Calculated properties

According to HSE06, Mg on Zr's site next to N on O's site in monoclinic ZrO2 (P21/c) (in its lowest form at each charge) (remark: the supercell may bias an open shell's anisotropy; its two charges lie on unlike sites or axes; a charge isn't stable at this strain; not checked against measurements) has a thermodynamic transition level ε(+1/0) relative to the valence band maximum under -2% biaxial strain in the (001) plane of 2.205 eV.
At the binary-encounter-Bethe (BEB) theory on G0W0 levels//ωB97X-D3(BJ) level, gaseous Si(OMe)3(StBu) (name: (tert-butanethiolato)trimethoxysilane) (remark: not checked against measurements) shows an electron impact energy at maximum σ_ion of 76 eV.
According to r²SCAN, Cu on Si's site at the Si core of the Frank partial of vacancy type in SiC (P63mc) (4H polytype, Burgers vector 1/4[0001], line along ⟨11-20⟩, fault plane (0001), lowest core structure found, one defect per 12.3 Å of line) has a d_min(Cu–X) in bulk, X = any neighboring atom, charge state -1 of 1.99 angstrom, a Löwdin atomic charge on Cu in the bulk (q = -1) of 1.12 e and a Hirshfeld-projected atomic moment of copper in the bulk for defect charge -1 of 0.62 μB.
At the ωB97X-D3(BJ) level, the gas-phase ligand exchange ScCp2Cl + Zn(C2H5)2 → Sc(C2H5)Cp2 + Zn(C2H5)Cl shows a length of the newly formed Sc–C bond in the first product of 2.19 angstrom, a Sc-C Mayer BO (bond formed, product 1) of 0.94, a Sc Hirshfeld charge (first product) of 0.39 e, a newly formed Zn–Cl bond distance in product 2 of 2.11 angstrom, a Mayer bond order of the second product's new zinc–chlorine bond of 1.02 and a Hirshfeld charge on Zn in the second product of 0.50 e.
According to r2SCAN ΔSCF on r2SCAN+rVV10 geometries, a C atom (bonded to H, 2 C and Pt, and to Al of the surface) of intact adsorbed Pt(MeCp)Me3 on a-Al₂O₃ with F coverage of 7.2 nm⁻² (coverage 0.90 per nm²) (remark: not checked against measurements; one small patch, and a learned potential made the glass; the surface is metastable, as it has a lower form) has a core-level C 1s binding-energy shift (relative to C bonded to H, 2 C and Pt in gaseous Pt(MeCp)Me3, 1.43, 1.43 and 2.33 Å from its heavy neighbours) of 0.80 eV, an initial-state part of the C 1s shift (relative to C bonded to H, 2 C and Pt in gaseous Pt(MeCp)Me3, 1.43, 1.43 and 2.33 Å from its heavy neighbours) of 1.56 eV and a final-state (screening) part of the C 1s shift (relative to C bonded to H, 2 C and Pt in gaseous Pt(MeCp)Me3, 1.43, 1.43 and 2.33 Å from its heavy neighbours) of -0.76 eV.
According to HSE06 ΔSCF on r2SCAN+rVV10 geometries, an O atom (bonded to H and O; accepting an H bond from N, donating an H bond to O) of intact adsorbed H2O2 on aminated monoclinic HfO₂(001) slab with 3.8 NH₂ and 3.8 OH per nm², both in bridge sites (coverage 0.95 per nm²) (remark: not checked against measurements; the surface is metastable, as it has a lower form; less sure, as electrons probably drifted into a level that the hole pulls down) has a BE(O 1s) − BE(O 1s of O bonded to H and O in gaseous H₂O₂) of -2.94 eV.
At the r2SCAN+rVV10 level, the reaction Ge-Se + CH3OH → Ge-OCH3 + H-Se of one molecule with one Ge-Se bond in a-GeSe (at one 2.41 Å bond picked for a low transition state and for a low product, with the attacked Ge bonded to 1 Se and 3 Ge, and the leaving Se to 2 Ge at an angle of 113° to the bond) (remark: a learned potential made the glass; the attacked bond doesn't fully break) shows a zero-point vibrational energy (ZPVE) correction to the saddle-point energy relative to the free molecule and the gas-free glass of -0.12 eV and a ΔZPE of reaction (vs. free molecule + bare glass) of -0.08 eV.
At the r2SCAN+rVV10//rev-vdW-DF2 level, the reaction 7 Al(C2H5)3(g) + ZrF4(g) → ZrAl3(s) + 4 Al(C2H5)2F(g) + 13 C2H4(g) + 13/2 H2(g) (remark: this method missed its lab check, putting depositions too far uphill) shows a reaction energy from total electronic energies of 11.60 eV, a reaction Gibbs energy at 200 °C with all gaseous species at partial pressures of 1 bar of 0.25 eV, a reaction Gibbs energy at 300 °C with all gaseous species at partial pressures of 1 bar of -1.74 eV and a reaction Gibbs energy at 400 °C with all gaseous species at partial pressures of 1 bar of -3.72 eV.
At the LC-ωPBE-D3(BJ)/SMD//B3LYP-D4 level, the SiH₃-SnH₃ + HO₂⁻ reaction in aqueous solution (Si–Sn bond oxidation, SiGeSn cluster model) (3 further explicit waters, etchant at 1 mol/L, multistep oxidation) (remark: this method missed its lab check) shows a maximum Gibbs energy rise from the reactants or any minimum to a later transition state at 25 °C of 64.7 kJ mol⁻¹ and a log10 of the Eyring rate constant per bond (s⁻¹) at 25 °C and 1 M etchant of 1.5.
At the HSE06 on r2SCAN+rVV10 geometries level, wurtzite GaN with Ca on 25% of the cation sites and Sn on 25% of the cation sites (stress-free, one quasi-random Ga24Ca12Sn12N48 cell, lowest unconstrained path found for polarization reversal in 48 formula units) shows a theoretical band gap (at the transition state) of 1.2 eV.
At the HSE06 level, Ca on Ga's site next to Zn on Ga's site in β-Ga2O3 (C2/m) (in its lowest form at each charge) (remark: the supercell may bias an open shell's anisotropy; not checked against measurements) shows a minimum principal component of the elastic dipole tensor, charge state -1, Fermi level at the valence band maximum (positive for expansion) of 13.9 eV, a middle eigenvalue of the elastic dipole tensor, charge state -1, EF at the valence band maximum (positive for lattice expansion) of 18.2 eV and a maximum eigenvalue of the elastic dipole tensor Pij for q = -1 and EF = E_VBM (positive = expansive) of 21.5 eV.
At the harmonic transition-state theory on r2SCAN+rVV10//rev-vdW-DF2 level, the decomposition of an adsorbed EtCp ligand to adsorbed cyclo[C(CH₂CH₂)CHCHCHCH] and adsorbed H on Ir(100) (remark: the same calculation in rev-vdW-DF2 missed its lab check on barriers) shows a log10 of the rate constant of the forward reaction in s⁻¹ at 200 °C of 9.3, a log10 of the rate constant of the forward reaction in s⁻¹ at 300 °C of 9.8, a log10 of the rate constant of the forward reaction in s⁻¹ at 400 °C of 10.1 and a common logarithm of the rate constant of the back reaction in s⁻¹ per site, at 300 °C and unit coverages of 4.3.
According to HSE06, an Al-site vacancy in rhombohedral perovskite AlLaO₃ (net spin 2 μB at charge +1 and 1 μB at charge 0, in a metastable form at charge 0) (remark: the same atoms are lower as another defect) has a donor level (+1/0) above Ev of 0.75 eV and a donor ionization energy (+1/0) of 4.72 eV.
At the r2SCAN ΔSCF on r2SCAN+rVV10 geometries level, a surface Cu atom (bonded to H and 9 Cu, and to Si of the adsorbate; level with the adsorbate-free surface's top heavy atom; one of 2 alike) beside intact adsorbed SiH3(NMe2) on pristine Cu(111) (coverage 1.14 per nm²) (remark: its lab check passed, but had no case like this) shows a BE(Cu 2p3/2) relative to the Fermi edge with single-line experimental calibration of 933.37 eV, a XPS chemical shift of Cu 2p3/2 from the substrate component of 0.57 eV, an initial-state term of ΔEB(Cu 2p3/2) relative to the substrate line of 0.77 eV and a final-state (screening) contribution to the Cu 2p3/2 binding energy shift from the substrate line of -0.20 eV.
According to r²SCAN, an O atom (neighbours Zn at 1.93 Å (which has 4 O), In at 2.14 Å (5 O), In at 2.16 Å (6 O), In at 2.47 Å (5 O); 2.23 Å from the defect) at an O vacancy holding one H (charge -1; as H on metal; the missing O was bonded to 3 In and 1 Zn; nearest metals In at 1.8 Å, In at 2.1 Å, Zn at 2.2 Å, In at 2.3 Å and Ga at 3.2 Å) in amorphous In-Ga-Zn oxide (In:Ga:Zn = 2:1:1) (remark: not checked against measurements; a learned potential made the glass; it may ionize in a larger cell; metals trap two of the electrons, and in HSE06 such forms are almost never as stable as charge +1; without the cell's charged background, about 0.2 eV higher per unit of positive charge; with the core hole its sign may differ) has an initial-state contribution to the O 1s binding energy shift from the average over O atoms in the defect-free film of -0.47 eV and an initial-state oxygen 1s core-electron binding energy minus that of the same atom without the defect of 0.44 eV.
According to rev-vdW-DF2, CH3OH adsorbed on Mo(110) precovered with 7.1 CO per nm² (1.12 nm² cell) has a d_min(O–Mo), adsorbate O to surface Mo of 2.18 angstrom, a longest C-H bond length in the adsorbate of 1.10 angstrom, a carbon–oxygen bond length in the adsorbate of 1.45 angstrom and an oxygen–hydrogen bond length in the adsorbate of 1.00 angstrom.